Simulation summary

bare tetragonal SrTiO3(001), SrO-ended, ordered monolayer of the phosphonic acid C6H7O3P (R-PO(OH)2 → RPO3H* + H*, R = phenyl, H* on a surface anion), 2.2 molecules per nm², 2 per cell | r²SCAN+rVV10 on rev-vdW-DF2 geometries (remark: this kind of calculation missed its lab check; such changes were mostly too negative; protons moved, so the layer isn't quite the equation's product; includes a rearrangement of the surface) | ΔΦ (vacuum level shift, no band bending): 2.14 eV
bare Ni(111), ordered monolayer of the alkyne C8H6 (R-C≡CH → RCC* + ½ H2, R = phenyl), 3.21 molecules per nm², 1 per cell | rev-vdW-DF2 (remark: this kind of calculation missed its lab check; such changes were mostly too negative) | WF shift vs. uncoated substrate: -1.24 eV
unmodified RuAl (110) surface, ordered monolayer of the carboxylic acid C5H10O2 (R-COOH → RCOO* + ½ H2, R = butyl), 2-molecule cell, 3.19 molecules/nm² | r²SCAN+rVV10 on rev-vdW-DF2 geometries (remark: this kind of calculation missed its lab check; r2SCAN+rVV10's magnetism here may be an artefact; such changes were mostly too negative) | WF shift vs. uncoated substrate: -1.20 eV
Rh(111) (clean surface), ordered monolayer of the phosphonic acid C4H11O3P (R-PO(OH)2 → RPO3H* + ½ H2, R = butyl), 1-molecule cell, 3.22 molecules/nm² | rev-vdW-DF2 (remark: this kind of calculation missed its lab check; such changes were mostly too negative) | WF shift vs. uncoated substrate: -1.37 eV
W(110) (clean surface), ordered monolayer of the carboxylic acid C12H24O3 (R-COOH → RCOO* + ½ H2, R = 11-hydroxyundecyl), 1-molecule cell, 4.72 molecules/nm² | BEEF-vdW on rev-vdW-DF2 geometries (remark: this kind of calculation missed its lab check; such changes were mostly too negative; a carboxylate has bent over, and binds through its carbon too) | WF shift vs. uncoated substrate: -0.49 eV
unmodified AlN (10-10) surface, ordered monolayer of the carboxylic acid C7H5F9O2 (R-COOH → RCOO* + H*, R = 1H,1H,2H,2H-perfluorohexyl, H* on a surface anion), 1-molecule cell, 2.16 molecules/nm² | optB88-vdW on rev-vdW-DF2 geometries (remark: this kind of calculation missed its lab check; such changes were mostly too negative) | ΔΦ (vacuum level shift, no band bending): -0.22 eV
unmodified TiN (100) surface, ordered monolayer of the thiol C6HF5S (R-SH → RS* + ½ H2, R = pentafluorophenyl), 1-molecule cell, 2.8 molecules/nm² | BEEF-vdW on rev-vdW-DF2 geometries (remark: this kind of calculation missed its lab check; such changes were mostly too negative) | WF shift vs. uncoated substrate: 2.01 eV
Al(111) (clean surface), ordered monolayer of the alcohol C18H38O (R-OH → RO* + ½ H2, R = octadecyl), 2-molecule cell, 4.15 molecules/nm² | BEEF-vdW on rev-vdW-DF2 geometries (remark: this kind of calculation missed its lab check; such changes were mostly too negative; a thicker slab binds a little more weakly) | WF shift vs. uncoated substrate: -0.74 eV